DFT results

a-InGaZnO$_{4}$ cooled at a rate of 270 × 10¹² K/s, O atom (bonded to 2 In and 1 Ga; 2.64 Å from the defect) at an O vacancy (charge 0; the missing O was bonded to 2 In, 1 Ga and 1 Zn; nearest metals Ga at 1.6 Å, In at 1.9 Å, Zn at 2.0 Å, In at 2.3 Å and In at 3.6 Å) by r2SCAN (remark: not checked against measurements; a learned potential made the glass; with the core hole its sign may differ) -> O 1s binding energy shift in the initial-state approximation, relative to the O mean in the pristine film 0.22 eV, initial-state O 1s core-level shift (CLS) from the same atom's binding energy in the pristine structure 0.18 eV